Simulation summary

[MACE-MPA-0 (machine-learned potential)] Sn3CuBa in I4mm, tetragonal, biaxially strained by +0.5% in the (100) plane: energy relative to the unstrained cell = 0.217 meV/atom, mean in-plane stress, positive in tension = 0.250 GPa
[BEEF-vdW] Ni2CoY3 in P4/mmm, tetragonal: density of states within about 0.2 eV of the Fermi level = 0.619 states/eV per atom, spin polarisation near the Fermi level = 3.30 %, largest spin moment on one atom = 0.871 μB
[EV93] LaKSSe in R3m, rhombohedral: hole mass (harmonic mean over directions) = 0.941 m_e
[PBEsol+SOC] PbMn3 in P63/mmc, hexagonal: magnetic moment = 1.20 μB/atom
[vdW-DF2] SnAl2ZnO6 in P-3m1, trigonal, biaxially strained by +2.4% in the (0001) plane: volume = 12.3 Å³/atom
[r²SCAN] ZrTi3S8 in R-3m, at 3 GPa: change in volume = -5.121 %
[PET-OMAD-S (machine-learned potential)] Ga2Rh3Y in P6/mmm, hexagonal: volume = 16.5 Å³/atom
[HSE12] CdPb3Se4 in C2/m, monoclinic, biaxially strained by -1.5% in the (010) plane: calculated smallest direct gap = 1.488 eV